[r2SCAN+rVV10] Tl2ZnSiSe4 (I-42m): density = 6.67 g/cc, energy above the lowest-energy combination of other phases = 6 meV/atom, crystal binding energy relative to isolated atoms = 3.36 eV per atom
[r2SCAN+U] Cs2Mn2V2O9 (R-3m): density = 3.95 g/cc, energy above the lowest-energy combination of other phases = 74 meV/atom
[r²SCAN] Pd2Au7P (Cmcm): density = 15.96 g/cc, energy above the lowest-energy combination of other phases = 77 meV/atom, crystal binding energy relative to isolated atoms = 3.63 eV per atom, DOS(EF) = 0.31 per eV per atom
[r²SCAN] Li3Mg2Hg2 (R-3m): density = 5.82 g/cc, energy above the lowest-energy combination of other phases = 29 meV/atom, crystal binding energy relative to isolated atoms = 1.57 eV per atom, DOS(EF) = 0.30 per eV per atom
[r2SCAN+rVV10] Ba2Sb (I-42d): density = 4.67 g/cc, energy above the lowest-energy combination of other phases = 50 meV/atom, crystal binding energy relative to isolated atoms = 3.49 eV per atom, DOS(EF) = 0.22 per eV per atom; vs measured: Ba2Sb (La2Sb type, I4/mmm): density 5.23 g/cm³ (X-ray diffraction)
[r²SCAN] RbC2O4F (P4/mbm): density = 2.29 g/cc, energy above the lowest-energy combination of other phases = 41 meV/atom, crystal binding energy relative to isolated atoms = 5.23 eV per atom
[r²SCAN] Lu3BiO6 (R-3): density = 9.34 g/cc, energy above the lowest-energy combination of other phases = 108 meV/atom, crystal binding energy relative to isolated atoms = 6.34 eV per atom
[r²SCAN] LiRe2O6 (P4_2/mnm): density = 8.68 g/cc, energy above the lowest-energy combination of other phases = 97 meV/atom, crystal binding energy relative to isolated atoms = 5.53 eV per atom, DOS(EF) = 0.36 per eV per atom
[r²SCAN] Eu2(CN2)F2 (I4/mmm): density = 6.08 g/cc, energy above the lowest-energy combination of other phases = 33 meV/atom, crystal binding energy relative to isolated atoms = 5.58 eV per atom, DOS(EF) = 0.24 per eV per atom
[r²SCAN] KOsO3 (R-3): density = 6.21 g/cc, energy above the lowest-energy combination of other phases = 74 meV/atom, crystal binding energy relative to isolated atoms = 4.90 eV per atom
[r2SCAN+rVV10] CsAgCdO2 (P2/c): density = 6.17 g/cc, energy above the lowest-energy combination of other phases = 66 meV/atom, crystal binding energy relative to isolated atoms = 3.19 eV per atom
[PBE] Na6BiSb (R-3m): density = 3.52 g/cc, energy above the lowest-energy combination of other phases = 19 meV/atom, crystal binding energy relative to isolated atoms = 1.86 eV per atom, DOS(EF) = 0.003 per eV per atom
[r²SCAN] UPtAs (Cc): density = 13.17 g/cc, crystal binding energy relative to isolated atoms = 5.65 eV per atom, DOS(EF) = 0.717 per eV per atom
[r2SCAN+rVV10] HoLuS3 (R32): density = 5.77 g/cc
[r2SCAN+U] Y2CoPa4O14 (C2/m): density = 8.67 g/cc
[r²SCAN] Fe2BeAl (Fm-3m), spin polarization neglected: density = 5.98 g/cc, crystal binding energy relative to isolated atoms = 3.98 eV per atom, DOS(EF) = 1.528 per eV per atom
[r2SCAN+rVV10] PbMnTeO6 (P312): density = 6.67 g/cc, energy above the lowest-energy combination of other phases = -32 meV/atom, crystal binding energy relative to isolated atoms = 4.47 eV per atom; vs measured: PbMnTeO6 (kuranakhite, orthorhombic): density 6.72 g/cm³
[r2SCAN+rVV10] Ba4PbBr10 (Immm): density = 4.72 g/cc, energy above the lowest-energy combination of other phases = 32 meV/atom, crystal binding energy relative to isolated atoms = 4.01 eV per atom
[PBE] Rb2ZrSe3 (Cmcm): density = 3.85 g/cc, energy above the lowest-energy combination of other phases = -160 meV/atom, crystal binding energy relative to isolated atoms = 3.97 eV per atom
[r²SCAN] Sr3P2S8 (P-3): density = 3.09 g/cc, energy above the lowest-energy combination of other phases = 59 meV/atom, crystal binding energy relative to isolated atoms = 4.12 eV per atom
[r²SCAN] ε-Co3N: density = 8.19 g/cc, energy above the lowest-energy combination of other phases = 174 meV/atom, crystal binding energy relative to isolated atoms = 4.57 eV per atom, DOS(EF) = 0.43 per eV per atom; vs measured: Co3N (hexagonal close-packed): density 7.92 g/cm³
[r2SCAN+U+rVV10] MnCl2 (Pnnm): density = 3.16 g/cc, energy above the lowest-energy combination of other phases = 7 meV/atom; vs measured: MnCl2 (scacchite, R-3m): density 2.977 g/cm³ (given as specific gravity)
[r2SCAN+D4] C2N4S2 (C2/m): density = 1.89 g/cc, energy above the lowest-energy combination of other phases = 379 meV/atom
[r²SCAN] Li2TaNbO4 (C2), spin polarization neglected: density = 7.80 g/cc, crystal binding energy relative to isolated atoms = 5.96 eV per atom, DOS(EF) = 0.272 per eV per atom